Simulation summary

According to r²SCAN+rVV10, tetragonal (P42/nmc) Hf0.5Zr0.5O2 with Ce on 3.12% of the cation sites (stress-free, one quasi-random Zr16Hf15CeO64 cell) has an ECN(Ce) of 7.6, a mean bond length at Ce sites of 2.289 Å, an ECN(Hf) of 6.6, a mean bond length at Hf sites of 2.141 Å, an ECN(Zr) of 6.7 and a mean bond length at Zr sites of 2.156 Å.
According to rev-vdW-DF2 on r²SCAN+rVV10 geometries, the reaction Si-O + HF → Si-F + H-O of one molecule with one Si-O bond in Zn2SiO4 in the amorphous state (lowest identified by screening such bonds) (remark: the same calculation in r2SCAN+rVV10 missed its lab check on reaction energies; a learned potential made the glass; the search is unsure in glasses with a metal) has a Δ_rE relative to the infinitely separated molecule and glass, negative if exoergic of -0.88 eV.
At the transition-state theory with Eckart tunneling on PW6B95-D3(BJ)//ωB97X-D3(BJ) level, the ligand-exchange pathway from MoCl5 + SiH(CH3)3 to MoHCl4 + SiCl(CH3)3 in the gas phase (remark: not checked against measurements) shows a log10 of the high-pressure-limit rate constant (cm³ molecule⁻¹ s⁻¹) at 100 °C of -17.1, a log10 of the high-pressure-limit rate constant (cm³ molecule⁻¹ s⁻¹) at 200 °C of -16.7, a log10 of the high-pressure-limit rate constant (cm³ molecule⁻¹ s⁻¹) at 300 °C of -16.4 and a log10 of the high-pressure-limit rate constant (cm³ molecule⁻¹ s⁻¹) at 400 °C of -16.1.
According to r2SCAN meta-GGA, the 11 O atoms (those within 4 Å of the defect) at interstitial H (charge -1; as H on metal; nearest metals Zn at 1.6 Å, In at 2.1 Å, Zn at 2.5 Å, Ga at 2.5 Å and Zn at 3.2 Å) in amorphous In-Ga-Zn oxide (In:Ga:Zn = 2:1:2) (remark: not checked against measurements; a learned potential made the glass; usually not the lowest form at this charge; includes a lasting rearrangement of the glass; without the cell's charged background, about 0.2 eV higher per unit of positive charge) has an initial-state contribution to the mean oxygen 1s binding-energy shift from the same atoms in the absence of the defect of -0.16 eV.
According to rev-vdW-DF2, adsorbed AlH(acac) on the mixed Al/Co-terminated CoAl(110) surface (acac: acetylacetonate) has a shortest Al–Co bond length between adsorbate and surface of 2.33 Å, a minimum Al(ads)-Al(surf) bond distance of 2.81 Å, a shortest H–Co bond length between adsorbate and surface of 1.53 Å, a length of the longest C-C bond within the adsorbed species of 1.50 Å, an Al–O bond distance in the adsorbate of 1.84 Å and a longest C–O bond in the adsorbed species of 1.30 Å.
At the RPBE level, sulfur at the coincidence interface joining Ru(0001) to β-Si3N4(0001) (1 solute per 1.58 nm², 25:3 surface unit cell match, twist angle 30°, Si3N4 strain 2.6% and 2.6%) (remark: not checked against measurements; an idealized interface, with no sites tried inside the Si3N4) shows a solute binding energy at the most stable site relative to a substitutional site in bulk Ru, negative if bound of -2.42 eV.
At the HSE06 on r²SCAN geometries level, an H atom (neighbours Zn at 1.66 Å (which has 3 O), Ga at 1.69 Å (3 O); nearest O at 2.58 and 2.79 Å) at an O vacancy holding one H (charge 0; as H on metal; the missing O was bonded to 2 Ga and 1 Zn; nearest metals Ga at 1.7 Å, Ga at 1.8 Å, Zn at 2.0 Å, Ga at 3.5 Å and Zn at 3.6 Å) in amorphous In-Ga-Zn oxide (In:Ga:Zn = 1:3:2) (remark: a learned potential made the glass; this form is never the stable one in HSE06) shows a spin-up minus spin-down s-electron count in the atomic PAW sphere of 0.048 electrons.
According to one-shot HSE06 on r²SCAN+rVV10 orbitals and geometries, a substrate-free alpha-Ga2O3 film (R-3c corundum) with (0001) orientation and 8 layers of cations (Miller indices referred to a 5.0 × 5.0 × 13.4 Å cell, clean surface) (remark: this method missed its lab check; the k-mesh can miss a band edge) has an ionisation energy from the bulk band edge (mean of both faces) of 8.00 eV.